First-principles data

1. amorphous Al2O3 surface with OH at an areal density of 7.2 nm⁻², surface O atom (bonded to H and 2 Al; donating an H bond to O; 2.5 Å below the adsorbate-free surface's top heavy atom) beside intact adsorbed InMe3, coverage 0.90 × 10¹⁴ cm⁻²: HSE06 ΔSCF on r2SCAN+rVV10 geometries (remark: its lab check passed, but had no case like this; one small patch, and a learned potential made the glass; the surface is metastable, as it has a lower form; at best metastable, as a reacted form is lower; a bond of the surface opens) core-level O 1s binding energy (from the vacuum level of the adsorbate-free surface, calibrated to one measured line) 537.76 eV, core-level O 1s binding-energy shift (relative to the substrate's own line) 1.77 eV
2. amorphous SiO2 surface with OH at an areal density of 4.1 nm⁻², O atom (in C8H11O2Si; bonded to C and Si) of the adsorbed product of the step O-H* + SiPh(OMe)3 → O-SiPh(OMe)2* + MeOH, coverage 0.69 × 10¹⁴ cm⁻²: PBEsol ΔSCF on r2SCAN+rVV10 geometries (remark: its lab check passed, but had no case like this; one small patch, and a learned potential made the glass; the surface is metastable, as it has a lower form; the product may have lower forms) core-level O 1s binding energy (from the vacuum level of the adsorbate-free surface, calibrated to one measured line) 538.20 eV, core-level O 1s binding-energy shift (relative to the substrate's own line) 0.04 eV
3. hydroxylated m-HfO2(-111) slab with 2.3 singly coordinated and 2.3 bridge-bonded OH groups per nm² of surface, surface O atom (bonded to 3 Hf, and to Hf of the adsorbate; 1.2 Å below the adsorbate-free surface's top heavy atom) beside the adsorbed product of the step O-Hf(NEtMe)3* + O3 → O-Hf(NEtMe)2(NMeCHMe-OOOH)* (earlier: Hf(NEtMe)4 binds at O-H and loses NEtMe as HNEtMe), coverage 0.76 × 10¹⁴ cm⁻²: PBEsol ΔSCF on r2SCAN+rVV10 geometries (remark: its lab check passed, but had no case like this; the product may have lower forms) core-level O 1s binding energy (from the vacuum level of the adsorbate-free surface, calibrated to one measured line) 535.33 eV, core-level O 1s binding-energy shift (relative to the substrate's own line) -0.02 eV
4. Si(100)-(2×1) with two Cl atoms per dimer, one at each end, O atom (in Cl2MoO2; bonded to Mo, and to Si of the surface) of reacted MoO2Cl2 (turned into Cl3MoO2 (with Cl from the slab, on Si)), coverage 0.85 × 10¹⁴ cm⁻²: r2SCAN ΔSCF on r2SCAN+rVV10 geometries (remark: its lab check passed, but had no case like this; other products may be lower; less sure, as electrons probably drifted into a level that the hole pulls down) core-level O 1s binding energy (from the vacuum level of the adsorbate-free surface, calibrated to one measured line) 536.59 eV